clean monoclinic WO3(001), ordered monolayer of the thiol C11H24S (R-SH → RS* + H*, R = undecyl, H* on a surface anion), 3.69 molecules per nm², 2 per cell | optB88-vdW on rev-vdW-DF2 geometries (remark: this kind of calculation missed its lab check; such changes were mostly too negative; protons moved, so the layer isn't quite the equation's product) | ΔWF upon coating (vacuum-level offset, band bending not included) -1.91 eV
ordered InAs0.25P0.75 [P-43m], point defect N_i, an ordered alloy | r2SCAN+rVV10 (remark: this charge state isn't settled) | N–P nearest-neighbour bond length for charge +1 1.61 Å
an isolated pair of neutral Nb and Au atoms, lowest electronic state found, spin-unrestricted | scalar-relativistic r2SCAN | S² expectation value at an internuclear distance of 1.4 Å 6.01 | S² expectation value at an internuclear distance of 1.5 Å 6.01 | S² expectation value at an internuclear distance of 1.6 Å 6.01 | S² expectation value at an internuclear distance of 1.8 Å 6.01 | S² expectation value at an internuclear distance of 2 Å 6.01 | S² expectation value at an internuclear distance of 2.2 Å 6.01
bare Ru(0001) surface, reaction [C5H9O2]* + Ru(tmm)(CO)3 → [C5H9O2]Ru(tmm)(CO)2* + CO (Ru(tmm)(CO)3 = tricarbonyl(trimethylenemethane)ruthenium) at a full inhibitor layer of pivalic acid (bound by tBuCOOH → C5H9O2* + ½ H2; 3.8 per nm²), less one molecule per cell,, 1.57 nm² cell, gas at 10 Pa | transition-state theory on r2SCAN+rVV10 (remark: not checked against measurements; from a constrained structure, not a true saddle; the products lie above the transition state; the separated products may be too high; with estimated vibrations) | log10 of the net rate per site in s⁻¹ at 150 °C, ignoring competing reactions -8.0 | log10 of the net rate per site in s⁻¹ at 250 °C, ignoring competing reactions -6.4 | log10 of the net rate per site in s⁻¹ at 350 °C, ignoring competing reactions -5.3
amorphous In-Ga-Zn oxide (In:Ga:Zn = 1:1:2), O atom (neighbours Ga at 1.86 Å (which has 4 O), Zn at 1.99 Å (4 O), In at 2.17 Å (4 O), Zn at 2.21 Å (5 O); 3.74 Å from the defect) at an O vacancy (charge 0; the missing O was bonded to 2 In and 2 Zn; nearest metals Zn at 1.7 Å, In at 1.8 Å, In at 2.5 Å, Zn at 2.6 Å and Zn at 3.5 Å) | r²SCAN (remark: not checked against measurements; a learned potential made the glass; with the core hole its sign may differ) | initial-state O 1s binding energy relative to the average for oxygen in the defect-free film -0.24 eV | initial-state ΔBE(O 1s) vs. the same atom without the defect -0.41 eV
CH3F(ads) on Mo3Si(110) with Si termination | detailed balance with unit sticking on rev-vdW-DF2 (remark: this method missed its lab check on binding energies) | log10 of the rate constant for desorption in s⁻¹ at 200 °C 12.2 | log10 of the rate constant for desorption in s⁻¹ at 300 °C 12.6 | log10 of the rate constant for desorption in s⁻¹ at 400 °C 12.8
the reaction Rh(acac)(CO)2(g) + 3/2 N2H4(g) → Rh(s) + 3 HCN(g) + 4 CO(g) + 5 H2(g), acac: acetylacetonate | rev-vdW-DF2 (remark: this method missed its lab check, putting depositions too far uphill) | ΔEel for the reaction 8.06 eV | thermodynamic driving force as ΔG of reaction at 200 °C, each gas at 1 bar 0.18 eV | thermodynamic driving force as ΔG of reaction at 300 °C, each gas at 1 bar -1.14 eV | thermodynamic driving force as ΔG of reaction at 400 °C, each gas at 1 bar -2.47 eV
α-cristobalite SiO2(101) terminated by 4.9 non-geminal single silanol groups per nm², reaction O-SiMe2(NMe2)* + H2O + H2O → O-SiMe2(OH)* + HNMe2 + H2O (co-reactant's ligand exchange; following O-H* + SiMe2(NMe2)2 → O-SiMe2(NMe2)* + HNMe2; the grafted Si is bonded to one O of the surface), 1.63 nm² cell | transition-state theory on r2SCAN+rVV10 (remark: this method missed its lab check on barriers) | log10(k/s⁻¹) from the adsorbed state at 100 °C 2.7 | log10(k/s⁻¹) from the adsorbed state at 200 °C 4.8 | log10(k/s⁻¹) from the adsorbed state at 300 °C 6.1 | log10(k/s⁻¹) from the adsorbed state at 400 °C 7.1